DFT results

Crystal & Case & Theory & Remark & Result \\
\hline
α-cristobalite SiO2(101) with 4.9 single silanols per nm² & band of the Si-O stretch of OH bonded to Hf and Si (one mode per cell) at the reacting site before the step O-HfCl3* + H2O → O-HfCl2(OH)* + HCl (earlier: HfCl4 binds at O-H and loses Cl as HCl), 1.6 nm² cell & r2SCAN+rVV10 & - & mean length of the stretching bonds 1.675 Å; Cartesian force constant between the bond's two atoms (along the bond) 18.7 eV/Å² \\
clean Ru(0001) & band of the C-O stretch of CO bonded to Ru (one mode per cell) at the reacting site after the step CoCp(CO)2 → Co(C5H5)(CO)* + CO*, simulation cell of 1.0 nm² & GGA-PBEsol & the product may have lower forms & mean length of the stretching bonds 1.164 Å \\
bare Si(001) slab with the (2×1) reconstruction & band of the Si-Cl stretch of Cl bonded to Si (one mode per cell) at the reacting site after the step SiH3Cl(g) → SiH2Cl* + H* (at the two atoms of one dimer (bare Si and bare Ge)), simulation cell of 2.4 nm² & r2SCAN+rVV10 & the product may have lower forms & mean length of the stretching bonds 2.068 Å; Cartesian force constant between the bond's two atoms (along the bond) 13.8 eV/Å² \\